According to BEEF-vdW, an Al4CuRu4Nb(010) slab [Amm2] (t_film = 4.2 Å) (remark: doubtful: it includes the strain energy of another functional's geometry) has an E_surf of 2.16 J/m^2.